Formula & Case & Theory & Remark & E$_B$(Al 2p3/2) − E$_B$(substrate Al 2p3/2) [eV] & Initial-state contribution to the Al 2p3/2 core-level shift relative to the substrate peak [eV] & Al 2p3/2 XPS shift due to final-state effects, measured from the substrate's own peak [eV] \\
\hline
hydroxylated α-Al$_2$O$_3$ (0001) facet with bridge-bonded OH at a surface concentration of 15.3/nm² & surface Al atom (bonded to 5 O, and to F of the adsorbate; 1.3 Å below the adsorbate-free surface's top heavy atom) beside reacted PF5 (split into F4HOP (with OH from the slab, with no bond to the surface) and F (on Al)), areal coverage of 0.73 per square nanometer & r2SCAN ΔSCF on r2SCAN+rVV10 geometries & its lab check passed, but had no case like this; other products may be lower & 0.53 & 0.31 & 0.22 \\